We ran r²SCAN+rVV10 on Bi4Te5S (space group C2/m, no. 12) and found that its crystallographic density D_x is 7.45 g/cm3, its decomposition energy ΔE_d (compound minus competing phases) is 14 meV/atom and its cohesive energy per atom is 2.87 eV/atom.
We ran r2SCAN meta-GGA on CoNi7Ge8 (space group P-1, no. 2) and found that its crystallographic density D_x is 8.25 g/cm3, its decomposition energy ΔE_d (compound minus competing phases) is -2 meV/atom, its cohesive energy per atom is 4.52 eV/atom and its Fermi-level density of states is 0.28 per eV per atom.
When FeRh7 (space group Fm-3m, no. 225) is calculated with r2SCAN meta-GGA, the crystallographic density D_x is 11.84 g/cm3, the decomposition energy ΔE_d (compound minus competing phases) is -6 meV/atom, the cohesive energy per atom is 5.41 eV/atom and the Fermi-level density of states is 0.90 per eV per atom.
When CoTh2N3 (space group Immm) is calculated with r2SCAN meta-GGA, the crystallographic density D_x is 11.10 g/cm3, the decomposition energy ΔE_d (compound minus competing phases) is -2 meV/atom, the cohesive energy per atom is 6.60 eV/atom and the Fermi-level density of states is 0.20 per eV per atom.
When GdUTe6 (space group Amm2) is calculated with r²SCAN+rVV10, the crystallographic density D_x is 7.90 g/cm3, the decomposition energy ΔE_d (compound minus competing phases) is -5 meV/atom, the cohesive energy per atom is 4.12 eV/atom and the Fermi-level density of states is 0.34 per eV per atom.
We ran DFT-LDA on SrCaSi3 (space group Cmcm, no. 63) and found that its crystallographic density D_x is 3.24 g/cm3, its decomposition energy ΔE_d (compound minus competing phases) is 16 meV/atom and its Fermi-level density of states is 0.41 per eV per atom.
We ran r2SCAN meta-GGA on Ba3Sc2O5Te (space group P4/mmm, no. 123) and found that its crystallographic density D_x is 5.62 g/cm3, its decomposition energy ΔE_d (compound minus competing phases) is -6 meV/atom and its cohesive energy per atom is 6.00 eV/atom.
We ran r2SCAN meta-GGA on Dy4Cu3Ga (space group Im-3m, no. 229) and found that its crystallographic density D_x is 9.00 g/cm3, its decomposition energy ΔE_d (compound minus competing phases) is 35 meV/atom and its Fermi-level density of states is 0.35 per eV per atom.
When Na2Ga2S3 (space group C2/m, no. 12) is calculated with r²SCAN+rVV10, the crystallographic density D_x is 3.20 g/cm3, the decomposition energy ΔE_d (compound minus competing phases) is -41 meV/atom and the cohesive energy per atom is 3.61 eV/atom.
We ran r²SCAN+rVV10 on Y2Co2Al (space group Immm, no. 71) and found that its crystallographic density D_x is 5.74 g/cm3, its decomposition energy ΔE_d (compound minus competing phases) is 13 meV/atom, its cohesive energy per atom is 4.75 eV/atom and its Fermi-level density of states is 0.72 per eV per atom.
When Ti4In3 (space group I4/mmm, no. 139) is calculated with r2SCAN meta-GGA, the crystallographic density D_x is 6.64 g/cm3, the decomposition energy ΔE_d (compound minus competing phases) is 7 meV/atom, the cohesive energy per atom is 3.94 eV/atom and the Fermi-level density of states is 0.42 per eV per atom.
We ran r²SCAN+rVV10 on Cu3Ga (space group P63/mmc, no. 194) and found that its crystallographic density D_x is 9.02 g/cm3, its decomposition energy ΔE_d (compound minus competing phases) is -4 meV/atom, its cohesive energy per atom is 3.97 eV/atom and its Fermi-level density of states is 0.30 per eV per atom.
When Y3AlC3 (space group Pmma) is calculated with r²SCAN+rVV10, the crystallographic density D_x is 4.39 g/cm3, the decomposition energy ΔE_d (compound minus competing phases) is -10 meV/atom, the cohesive energy per atom is 6.23 eV/atom and the Fermi-level density of states is 0.29 per eV per atom.
We ran r2SCAN meta-GGA on RhGa3 (space group P42/mnm, no. 136) and found that its crystallographic density D_x is 7.50 g/cm3, its decomposition energy ΔE_d (compound minus competing phases) is 16 meV/atom, its cohesive energy per atom is 3.92 eV/atom and its Fermi-level density of states is 0.16 per eV per atom.
We ran r2SCAN meta-GGA on Hf36CuSn18P17 (space group P-3m1) and found that its crystallographic density D_x is 10.30 g/cm3, its decomposition energy ΔE_d (compound minus competing phases) is 73 meV/atom, its cohesive energy per atom is 5.70 eV/atom and its Fermi-level density of states is 0.62 per eV per atom.
We ran HSEsol on Zn16Si16Sb31O (space group C2, no. 5) and found that its crystallographic density D_x is 5.14 g/cm3 and its decomposition energy ΔE_d (compound minus competing phases) is 95 meV/atom.
We ran r2SCAN meta-GGA on NaMg4Pd5 (space group P4/mmm) and found that its crystallographic density D_x is 6.69 g/cm3, its decomposition energy ΔE_d (compound minus competing phases) is 17 meV/atom, its cohesive energy per atom is 3.44 eV/atom and its Fermi-level density of states is 0.26 per eV per atom.
When Mg2PtSi (space group P63/mmc, no. 194) is calculated with r2SCAN meta-GGA, the crystallographic density D_x is 6.70 g/cm3, the cohesive energy per atom is 4.11 eV/atom and the Fermi-level density of states is 0.204 per eV per atom.
When Cu2Zn (space group P-3m1, no. 164) is calculated with r²SCAN+D4, the crystallographic density D_x is 8.89 g/cm3, the decomposition energy ΔE_d (compound minus competing phases) is 51 meV/atom and the Fermi-level density of states is 0.25 per eV per atom.
We ran r2SCAN meta-GGA on Li2Ga3SbO8 (space group P4332) and found that its crystallographic density D_x is 5.33 g/cm3, its decomposition energy ΔE_d (compound minus competing phases) is 13 meV/atom and its cohesive energy per atom is 4.68 eV/atom.
When AgHg2InTe4 (space group I-42m, no. 121) is calculated with r²SCAN+rVV10, the crystallographic density D_x is 6.89 g/cm3, the decomposition energy ΔE_d (compound minus competing phases) is 0 meV/atom and the cohesive energy per atom is 2.39 eV/atom.
When MgCd3S4 (space group P-43m, no. 215) is calculated with r²SCAN+rVV10, the crystallographic density D_x is 4.18 g/cm3, the decomposition energy ΔE_d (compound minus competing phases) is 17 meV/atom and the cohesive energy per atom is 3.25 eV/atom.
When K2Ca2Si2O7 (space group P-31m, no. 162) is calculated with r2SCAN meta-GGA, the crystallographic density D_x is 3.10 g/cm3, the decomposition energy ΔE_d (compound minus competing phases) is 11 meV/atom and the cohesive energy per atom is 5.65 eV/atom.
We ran r2SCAN meta-GGA on alpha-quartz SiO2 and found that its crystallographic density D_x is 2.63 g/cm3, its decomposition energy ΔE_d (compound minus competing phases) is -390 meV/atom and its cohesive energy per atom is 6.47 eV/atom. In experiments on it, the density is 2.65 g/cm³ (α-quartz (low quartz)) and the cohesive energy is 6.41 eV per atom (α-quartz).
When Ho2SnI2 (space group R-3m, no. 166) is calculated with r²SCAN+rVV10, the crystallographic density D_x is 6.81 g/cm3 and the decomposition energy ΔE_d (compound minus competing phases) is -13 meV/atom.
We ran r2SCAN meta-GGA on CuGePSe (space group R3m, no. 160) and found that its crystallographic density D_x is 5.02 g/cm3, its decomposition energy ΔE_d (compound minus competing phases) is 24 meV/atom, its cohesive energy per atom is 3.62 eV/atom and its Fermi-level density of states is 0.12 per eV per atom.
We ran r2SCAN meta-GGA on Zr6CN2 (space group P-31m) and found that its crystallographic density D_x is 6.50 g/cm3, its decomposition energy ΔE_d (compound minus competing phases) is 41 meV/atom, its cohesive energy per atom is 6.84 eV/atom and its Fermi-level density of states is 0.50 per eV per atom.
When Y2Ni2Sn (space group Immm) is calculated with r²SCAN+rVV10, the crystallographic density D_x is 7.01 g/cm3, the decomposition energy ΔE_d (compound minus competing phases) is 21 meV/atom, the cohesive energy per atom is 4.99 eV/atom and the Fermi-level density of states is 0.67 per eV per atom.
When NaSrBi2 (space group P4/nmm, no. 129) is calculated with r²SCAN+rVV10, the crystallographic density D_x is 6.50 g/cm3, the decomposition energy ΔE_d (compound minus competing phases) is 126 meV/atom, the cohesive energy per atom is 2.63 eV/atom and the Fermi-level density of states is 0.46 per eV per atom.
When LiCaAs (space group Pnma) is calculated with r²SCAN+rVV10, the crystallographic density D_x is 3.34 g/cm3, the decomposition energy ΔE_d (compound minus competing phases) is -85 meV/atom and the cohesive energy per atom is 3.54 eV/atom.
When Y2Ag (space group I4/mmm) is calculated with r2SCAN meta-GGA, the crystallographic density D_x is 5.80 g/cm3, the decomposition energy ΔE_d (compound minus competing phases) is 33 meV/atom, the cohesive energy per atom is 3.89 eV/atom and the Fermi-level density of states is 0.85 per eV per atom.
We ran r2SCAN meta-GGA on InHf3N2 (space group P63/mmc, no. 194) and found that its crystallographic density D_x is 12.56 g/cm3, its decomposition energy ΔE_d (compound minus competing phases) is 27 meV/atom, its cohesive energy per atom is 6.60 eV/atom and its Fermi-level density of states is 0.39 per eV per atom.